| Compound | Space group | Case | Method | Remark | Electron effective mass m* [m₀] |
|---|---|---|---|---|---|
| Cd3Br4Cl2 | P-1, No. 2 | 2D sheet, 1 layer | r²SCAN+D4 | - | 0.41 |
| AgNa3I4 | P-43m, No. 215 | - | RPBE | - | 0.36 |
| BiKO3 | R-3, No. 148 | - | PBE | - | 0.48 |
| SnGeS2Se2 | C2, No. 5 | - | PBEsol+D3(BJ) | - | 0.25 |
| YGa2Sc9N12 | C2/m | - | PBE | doubtful | 0.25 |
| AuBiO3 | Ama2, No. 40 | - | PBEsol | - | 1.11 |
| ScAl3O6 | Cm | - | LDA | doubtful | 1.51 |
| Ga4In4As3P5 | Amm2, No. 38 | - | LDA | - | 0.04 |
| ZrGeO4 | Cmmm, No. 65 | - | PBE | - | 0.38 |
| BN | P-6m2, No. 187 | 2D sheet, 2 layers | rev-vdW-DF2 | doubtful: two programs disagree under rev-vdW-DF2 | 0.51 |
| BiNaSeS | I4_1md, No. 109 | - | WC | doubtful: the k-points may have missed a band edge, or a crossing of bands | 0.13 |
| Sn2PbBaO6 | I-42m, No. 121 | - | optB86b-vdW | - | 0.46 |
| HfSnGe4Si2O16 | C2/m | - | PBE | - | 0.30 |
| 2H-WTe2 | P63/mmc | sheet, 1 layer | SCAN | - | 0.29 |
| W2SeTe3 | C2/m, No. 12 | - | GLLB-SC | - | 0.47 |
| ZnPO3 | R3, No. 146 | - | PBE+D3 | - | 1.35 |
| ScGe2SbSe5 | P3m1 | sheet, 1 layer | rev-vdW-DF2 | - | 0.38 |
| ZrHf3Se5S3 | - | 2D sheet | rev-vdW-DF2 | - | 0.32 |
| GaAlIn4Se3S3 | Cm, No. 8 | - | r²SCAN+D3(BJ) | - | 0.31 |
| Ga2In3Al5As10 | Pm, No. 6 | - | PBEsol | - | 0.05 |
| SnZrS4 | P2/m, No. 10 | 2D sheet, 2 layers | PBE+D3(BJ) | doubtful: the gap is so narrow that the bands may be inverted | 0.36 |
| Ta2O5 | Pbam | - | r2SCAN | - | 0.74 |
| TlF-I | P4/nmm, No. 129 | 2D sheet, 4 layers | LDA | - | 0.32 |
| SbPO4 | P2_1/m, No. 11 | 2D sheet, 1 layer | PBE+D3(BJ) | - | 1.74 |
| HgPbSe2 | R3m, No. 160 | - | rev-vdW-DF2 | - | 0.73 |
| MoWSe4 | Pmma, No. 51 | 2D sheet, 1 layer | optB88-vdW | doubtful | 0.68 |
| ZrHf4Se10 | C2/m, No. 12 | 2D sheet, 2 layers | rev-vdW-DF2 | doubtful | 0.35 |
| Sn5ZnO6 | Pm | sheet, 1 layer | r²SCAN+D3(BJ) | - | 1.49 |
| AgLiCO3 | P2_1, No. 4 | - | r2SCAN | - | 0.83 |
| Al2Sc2BiLa3O12 | P-4, No. 81 | - | PBEsol | - | 0.65 |
| Bi3SbTe6 | Pm, No. 6 | 2D sheet, 2 layers | r²SCAN+D3(BJ) | - | 0.10 |
| ZnCdMgO3 | Cm, No. 8 | - | r2SCAN | - | 0.23 |